rev-vdW-DF2 predicts that RhCl adsorbed on Si-terminated MnP-type RhSi(011) (axes b < a < c) precovered with 7.6 Cl per nm² (1.58 nm² cell) (remark: the surface itself rearranges; the layer rearranges into a higher form than its reference, and a lower one may exist) has a minimum bond length from adsorbed-species rhodium to surface silicon of 2.24 Å, a shortest bond from adsorbate Rh to surface Rh of 2.62 Å, a minimum bond length from adsorbed-species chlorine to surface rhodium of 2.67 Å and a rhodium–chlorine bond length in the adsorbate of 2.27 Å.